Simulation summary

Crystal & Symmetry & Functional & States at the Fermi level per eV per atom of its element (Zr 4d) & States at the Fermi level per eV per atom of its element (Ru 4d) & States at the Fermi level per eV per atom of its element (Ir 5d) & States at the Fermi level per eV per atom of its element (Ga 4s) & States at the Fermi level per eV per atom of its element (Ga 4p) \\
\hline
Zr$_{3}$RuIr$_{2}$Ga$_{3}$ & P-62m & r²SCAN & 0.72 & 0.38 & 0.32 & 0.014 & 0.44 \\